Computed values

HfZrO4 (Pc), aluminum–nitrogen complex (Al(Hf)–N(O)), polar orthorhombic phase, Hf and Zr in alternate (001) planes, charge +1, spin 1/2, on the O site with 2 Hf and 1 Zr at a mean 2.11 Å, about C1 symmetry, nucleus: Zr with 7 O at 2.04 to 2.30 Å, 3.08 Å from the atom with the most spin; HSE06 (remark: the isotropic part is numerically unsure by about 3 MHz; the isotropic part lacks core polarization); A(⁹¹Zr) principal value (smallest in magnitude): -15.8 MHz; intermediate-magnitude principal value of the ⁹¹Zr hyperfine tensor: -15.9 MHz; largest-magnitude principal value of the ⁹¹Zr hyperfine tensor: -23.1 MHz